At the HSE06 level, PbMnInBr₅ in C2/c shows a computed band gap of 3.71 eV.